{"formula": "K2 O4 W1", "sg": "C2/m, no. 12", "xc": "r2SCAN", "energy separation between the two highest valence bands [eV]": 0.11}
{"formula": "Ag1 Ba2 Li1 O4", "sg": "P4/mmm, no. 123", "xc": "r²SCAN shifted to the HSE06 gap", "static refractive index n(0)": 2.15, "optical permittivity ε_opt": 4.62, "589 nm refractive index": 2.30, "zero-frequency electronic birefringence Δn(0)": 0.360, "optical anisotropy Δn (589 nm)": 0.509, "E_onset (direct absorption, α = 1/μm) [eV]": 2.80}
{"formula": "Ag1 Cs3 F9 Hg2", "sg": "P3̄m1, no. 164", "xc": "r2SCAN", "ΔHf [eV/atom]": -2.15}
{"formula": "Ca3 Ni1 Pd1", "sg": "P2₁/m, no. 11", "xc": "r2SCAN", "Ni-site Vzz [×10²¹ V/m²]": -2.54, "EFG asymmetry (Ni)": 1, "Ni quadrupolar coupling constant CQ (absolute value) [MHz]": 9.95, "Ni NQR frequency ν_NQR (highest line) [MHz]": 5.74, "Pd-site Vzz [×10²¹ V/m²]": -2.56, "EFG asymmetry (Pd)": 0.39}